Computed values

With BEEF-vdW on rev-vdW-DF2 geometries, we obtain for an ordered monolayer of the amine C10H6F17N (R-NH2 → RNH2*, R = 1H,1H,2H,2H-perfluorodecyl) on clean h-La2O3(0001) surface (surface density 3.74 molecules per nm², 2 in each cell) (remark: not checked against measurements) a reaction energy per molecule relative to the uncoated surface and gas-phase molecules (negative = favorable) of -1.38 eV.
With rev-vdW-DF2, we obtain for an ordered monolayer of the alcohol C10H5F17O (R-OH → RO* + H*, R = 1H,1H,2H,2H-perfluorodecyl, H* on a surface anion) on adsorbate-free anatase TiO2(101) (surface density 2.07 molecules per nm², 2 in each cell) (remark: not checked against measurements) a reaction energy per molecule relative to the uncoated surface and gas-phase molecules (negative = favorable) of -1.54 eV and a SAM formation energy per area vs the unfunctionalized surface and gas-phase precursor (favorable when negative) of -3.2 eV/nm².
With rev-vdW-DF2, we obtain for an ordered monolayer of the sulfonic acid C6H6O3S (R-SO3H → RSO3* + ½ H2, R = phenyl) on bare Rh(111) (3.22 molecules per nm², 1 per cell) (remark: not checked against measurements) a reaction energy per molecule relative to the uncoated surface and gas-phase molecules (negative = favorable) of -1.35 eV, a SAM formation energy per area vs the unfunctionalized surface and gas-phase precursor (favorable when negative) of -4.3 eV/nm² and a surface work function prior to functionalisation of 5.46 eV.
Calculations on an ordered monolayer of the alcohol C12H26O (R-OH → RO* + ½ H2, R = dodecyl) on bare Al(111) (4.15 molecules per nm², 2 per cell) with rev-vdW-DF2 (remark: not checked against measurements; a thicker slab binds a little more weakly) yield a reaction energy per molecule relative to the uncoated surface and gas-phase molecules (negative = favorable) of -2.10 eV and a SAM formation energy per area vs the unfunctionalized surface and gas-phase precursor (favorable when negative) of -8.7 eV/nm².
With r2SCAN+rVV10 on rev-vdW-DF2 geometries, we obtain for an ordered monolayer of the phosphonic acid C11H25O3P (R-PO(OH)2 → RPO3H* + ½ H2, R = undecyl) on clean Ta(110) single-crystal surface (surface density 5.21 molecules per nm², 2 in each cell) (remark: not checked against measurements) a reaction energy per molecule relative to the uncoated surface and gas-phase molecules (negative = favorable) of -4.12 eV and a surface work function prior to functionalisation of 5.00 eV.
Calculations on an ordered monolayer of the carboxylic acid C12H25NO2 (R-COOH → RCOO* + ½ H2, R = 11-aminoundecyl) on clean (110) facet of RuAl (surface density 3.99 molecules per nm², 1 in each cell) with optB88-vdW on rev-vdW-DF2 geometries (remark: not checked against measurements; r2SCAN+rVV10's magnetism here may be an artefact) yield a reaction energy per molecule relative to the uncoated surface and gas-phase molecules (negative = favorable) of -2.83 eV.
With BEEF-vdW on rev-vdW-DF2 geometries, we obtain for an ordered monolayer of the carboxylic acid C12H24O3 (R-COOH → RCOO* + ½ H2, R = 11-hydroxyundecyl) on clean Au(111) single-crystal surface (surface density 4.58 molecules per nm², 1 in each cell) (remark: not checked against measurements; without the herringbone reconstruction) a reaction energy per molecule relative to the uncoated surface and gas-phase molecules (negative = favorable) of -0.24 eV and a surface work function prior to functionalisation of 5.34 eV.